- La<sub>7</sub>Mg<sub>2</sub>N<sub>8</sub> (No. 194), gap: HSE06, wavelength: 193, period: 100, width: 30, height: 150: an index that was given by hand (remark: with an index that was given by hand) extinction ratio of the wire grid at 193 nm 38.3 dB, wire grid polarizer transmission (193 nm) 26 %, film n at 193 nm 2.33, thin-film extinction coefficient (k) at λ = 193 nm 1.32